When neutral In_{i} in SnInY4C2 (P-6m2, No. 187) (32-atom cell, from the pure elements) is calculated with r²SCAN+rVV10+SOC (remark: doubtful: it includes the strain energy of another functional's geometry), the E_form is -0.9 eV.
When IrCs2ClBr5 (I4mm, No. 107) is calculated with BEEF-vdW, the magnetic moment is 0.1 μB/atom.
We ran r²SCAN on Sn8Au2NiCo (I4/mmm, No. 139) and found that its density is 9.033 g/cc, its ⟨dNN⟩ is 2.743 angstrom, its unit-cell edge length a is 6.363 angstrom, its length of lattice vector c is 13.27 angstrom, its average nearest-neighbor distance around Ni (CN = 8) is 2.728 angstrom and its average nearest-neighbor distance around Co (CN = 8) is 2.716 angstrom.
When the ZnFe8 (110) surface (I4/mmm, No. 139) (11.9 Å film) is calculated with HSE, the magnetic moment is 2.6 μB/atom.